DFT results

compound; system; method; remark; d_min(N–Ta) [Å]; N-Ta bond length (max) [Å]; length of the N-Si bond to the adsorbed species [Å]
distorted cubic TaN(100) without adsorbates; "surface N atom (bonded to 5 Ta, and to Si of the adsorbate; 0.1 Å above the adsorbate-free surface's top heavy atom) beside intact adsorbed Si(OEt)4, coverage 0.65 per nm²"; r²SCAN+rVV10; "the thin slab distorts; the surface is metastable, as it has a lower form"; 2.14; 2.76; 1.74